amorphous SiO2 with 4.1 OH per nm², reaction O-SiCl3* + H2O → O-SiCl2(OH)* + HCl (co-reactant's ligand exchange; following O-H* + SiCl4 → O-SiCl3* + HCl; the grafted Si is bonded to one O of the surface), 1.45 nm² cell by r2SCAN+rVV10 (remark: one patch of a glass that a learned potential made) => lower bound on the transition state's imaginary frequency 107 cm-1
Si(100)-(2×1), with one H on each dimer atom, etch step (*Si)2(*SiH)SiH + HF(g) + HF(g) → (*Si)2(*SiH)SiF + HF(g) + H2(g) (HF replacing H, with a second HF as the proton's relay), 1.18 nm² cell by r2SCAN+rVV10 => lower bound on the transition state's imaginary frequency 909 cm-1